Formula  Space group  Case  Functional  Remark  Result
GeSi₇  P4̄m2  biaxially strained by -1% in the (001) plane  DFT (PBE)  -  directional harmonic mean hole mass ⟨1/m_h*⟩⁻¹ 0.199 m_0; elastic strain energy 2.167 meV/atom; mean in-plane stress σ_∥ (positive = tensile) -1.671 GPa
RbLiMgF₄  P4/mmm  -  DFT-LDA  doubtful  directional harmonic mean hole mass ⟨1/m_h*⟩⁻¹ 3.284 m_0